Calculated properties

HfZrMoIr (F-43m) by LDA -> E_f -0.57 eV atom⁻¹
MgCd5HfO8 (Immm) by r²SCAN -> E_f -1.89 eV atom⁻¹